Simulation summary

lead(II) sulfide (space group P63mc, No. 186), +2% biaxial strain in the (0001) plane by hybrid DFT (HSE06) → calculated lowest direct band-gap energy E_dir 0.695 eV [observed: unstrained PbS (rocksalt, Fm-3m): smallest direct gap = 0.41 eV (300 K, direct)]
Ta2MoO8 (space group Cmm2, No. 35), +2.25% shear strain between [010] and [001] by DFT-PBEsol (remark: doubtful: the cells may differ in a second way, such as a distortion that only some of them made, so their differences needn't come from the stated change) → me* 0.65 m₀
AgCu8 (space group I4/mmm) by DFT (r2SCAN) → E_f 0.04 eV atom⁻¹
Ag2SiS3 (space group P21/c, No. 14), +3% uniaxial strain along [010] by ωB97X → calculated lowest direct band-gap energy E_dir 7.430 eV
Nb3FeCu (space group Fmmm, No. 69) by DFT-PBEsol → average volume per atom 15.5 Å^3/atom
AlB2-type titanium diboride (space group P6/mmm, No. 191), +3.38% shear strain between [1-100] and [11-20] by rVV10 → DOS within ~0.2 eV of EF 0.135 states/eV per atom, energy relative to the unstrained structure 8.840 meV/atom, shear component of the stress tensor 9.751 GPa
Ta2VS2Se4 (space group P3m1) by rev-vdW-DF2 → average volume per atom 21.0 Å^3/atom
BaMg2AsBi (space group P3m1) by hybrid DFT (HSE06) → unit cell dimension a 4.677 Å, c-axis length 8.014 Å, calculated density 5.138 g cm⁻³, average nearest-neighbour interatomic distance 2.895 Å
Ag2Ni (space group P-3m1, No. 164) by DFT (r2SCAN) → calculated density 10.12 g cm⁻³, average nearest-neighbour interatomic distance 2.669 Å, unit cell dimension a 2.783 Å, c-axis length 6.715 Å, avg. NN distance at the Ag site (12 neighbors) 2.791 Å
Ru4RhNi (space group P3m1, No. 156) by hybrid DFT (HSE06) → calculated energy gap 0.00 eV
In2H2FBr3 (space group P3m1, No. 156) by PET-MAD-S 1.6+D3(BJ) (machine-learned potential) → average volume per atom 18.2 Å^3/atom
Pd6CuAuIn2 (space group P-1, No. 2), +0.8% biaxial strain in the (001) plane by DFT-PBEsol → average volume per atom 15.6 Å^3/atom
CaMgTi4O10 (space group Amm2, No. 38), +1% uniaxial strain along [001] by DFT (r2SCAN) → hole conductivity effective mass (directional harmonic mean) 2.344 m₀, energy relative to the unstrained structure 0.450 meV/atom, tension-positive uniaxial stress 1.034 GPa
CdClI (space group C2/m) by HSE06+D3(BJ) → calculated energy gap 3.53 eV
Ti3Fe2Pt (space group P4/mmm, No. 123) by DFT (r2SCAN) → average volume per atom 13.6 Å^3/atom
SrMnSi (space group P4/nmm) by PBEsol+DMFT → long-time d-shell moment in the paramagnet (maximum over sites) 2.112 Bohr magnetons, maximum equal-time d-shell moment 2.709 Bohr magnetons
Rh2NiSe6 (space group C2/m, No. 12) by hybrid DFT (HSE06) (remark: doubtful: it includes the strain energy of another functional's geometry) → E_f -0.46 eV atom⁻¹
MoIrCo5Al (space group Amm2, No. 38), -1% biaxial strain in the (100) plane by rSCAN → calculated energy gap 0.00 eV
LiCu3 (space group Pm-3m) by DFT (r2SCAN) → DOS within ~0.2 eV of EF 0.309 states/eV per atom, ⟨vF⟩ 8.013 10⁵ m/s, GH 40.08 GPa, E_VRH 107.0 GPa, elastic modulus C11 133.1 GPa, elastic modulus C12 95.50 GPa
strontium peroxide (space group Pnma, No. 62), +0.5% biaxial strain in the (010) plane by HLE17 (remark: doubtful: the k-points may have missed a band edge, or a crossing of bands) → me* 1.41 m₀
Sn3SeTe2 (space group I4/mmm, No. 139) by DFT (r2SCAN) → average volume per atom 30.7 Å^3/atom
vacancy-ordered double perovskite Rb2SeBr6 (space group Fm-3m), -1.2% uniaxial strain along [111] by DD-r2SCANH → calculated lowest direct band-gap energy E_dir 3.574 eV
Pb3Zn4S5Se2 (space group R3m, No. 160) by DFT (r2SCAN) → calculated density 5.529 g cm⁻³, average nearest-neighbour interatomic distance 2.494 Å, unit cell dimension a 3.925 Å, c-axis length 81.13 Å, avg. NN distance at the Pb site (4 neighbors) 2.908 Å
In3Al2PSb4 (space group C2), +3% biaxial strain in the (001) plane, other dimensions held by DFT (r2SCAN) (remark: doubtful: two programs disagree under PBEsol) → energy relative to the unstrained structure 19.96 meV/atom